Simulation summary

Task: estimate the hybrid DFT (HSE06) result for tetragonal AgCuIn$_{2}$S$_{4}$ (I$\bar{4}$) (at a pressure of 4 GPa).
Answer: computed minimum direct energy gap 1.428 eV

Q: What does HISS give for rhombohedral CuNiGe$_{4}$ (R$\bar{3}$m) (remark: doubtful: it relaxed to a cell whose proportions differ from the given one's by over 8%)?
A: The near-Fermi-level density of states (DOS, window half-width ≈ 0.2 eV) is 0.273 states/eV per atom.

Q: What does DFT (PBEsol) give for tetragonal Ti$_{2}$NbN$_{3}$ (I4/mmm)?
A: The computed energy gap is 0.00 eV.

Task: estimate the DFT (r2SCAN) result for monoclinic AuGa$_{2}$AlSb$_{4}$ (C2/m).
Answer: lowest ω$_{opt}$(Γ) (< 0 if imaginary) 42.68 1/cm

Task: estimate the DFT (r2SCAN) result for hexagonal NaBeP (P6$_{3}$/mmc).
Answer: static dielectric constant κ 10.2

Task: estimate the DFT (PBEsol) result for tetragonal MgHgSi$_{2}$P$_{4}$ (I$\bar{4}$).
Answer: formation energy per atom -0.26 eV/atom

Task: estimate the rVV10 result for 4Hb-TaS2 (P63/mmc) (-0.75% biaxial strain in the (11-20) plane).
Answer: lowest ω$_{opt}$(Γ) (< 0 if imaginary) 20.13 1/cm

Task: estimate the DFT (r2SCAN) result for tetragonal Mg$_{4}$PdGa (I422).
Answer: computed energy gap 0.00 eV